[PBEsol] Sr8Sn3GeP8 [P1]: CBM effective mass = 0.59 mₑ
[AM05] M'-TaYO4 [P2/c], +3.6% shear, axes [010] and [001]: CBM effective mass = 1.71 mₑ
[PBEsol] ZnPb5Se6 [C2/m], +3% strain applied along the [001] axis (remark: doubtful: the gap is so narrow that the bands may be inverted): CBM effective mass = 0.15 mₑ
[optB88-vdW] RhNaCs2F6 [Fm-3m]: CBM effective mass = 1.96 mₑ
[HSE06] CaB2Se4 [I4/m]: CBM effective mass = 0.88 mₑ
[r2SCAN] PbGeSO6 [P312]: CBM effective mass = 0.40 mₑ
[MS-PBEl] C8H6Br2N2 [Pca2_1]: CBM effective mass = 1.77 mₑ
[PBEsol+U] MoTa2O8 [Cmm2]: CBM effective mass = 0.63 mₑ
[M06-SX] MgCd3SeTe3 [P3m1]: CBM effective mass = 0.13 mₑ
[r²SCAN+rVV10] NaRb2NF6 [Fm-3m]: CBM effective mass = 1.53 mₑ
[rVV10] GaAlTe2 [Cm] (remark: doubtful): CBM effective mass = 0.25 mₑ
[rVV10] C12H14N4O6Zn [P-1]: CBM effective mass = 1.88 mₑ
[PBEsol+D3(BJ)] SiH3Br [Cmc21]: CBM effective mass = 0.51 mₑ
[SCAN] Al6ScBN8 [P3m1]: CBM effective mass = 1.15 mₑ
[vdW-DF2] NbKO3 [Amm2], under 2.5 GPa: CBM effective mass = 0.52 mₑ
[r2SCAN] RhCs3ClF5 [Cm] (remark: doubtful): CBM effective mass = 4.18 mₑ
[r²SCAN+D3(BJ)] CdSn2O3 [Pmn2_1], lattice fixed to that of Sn2MgO3: CBM effective mass = 0.31 mₑ
[rSCAN] AuCa2O2Cl [R-3m]: CBM effective mass = 0.58 mₑ
[r²SCAN+rVV10] SnZnO2 [Imma]: CBM effective mass = 0.27 mₑ
[LDA] C7H5P [Pc]: CBM effective mass = 2.59 mₑ
[PBEsol+D3] SrCaSn2O6 [P4/mmm]: CBM effective mass = 0.22 mₑ
[r2SCAN] SnMnLi2Se4 [I-4], (110)-plane biaxial strain: +1.5%: CBM effective mass = 0.56 mₑ
[WC] Cd6S2SeTe3 [Cm] (remark: doubtful: the gap is so narrow that the bands may be inverted): CBM effective mass = 0.05 mₑ
[LDA] C8H18N2Se4 [C2/m], lattice fixed to that of C8H18N2S4: CBM effective mass = 1.37 mₑ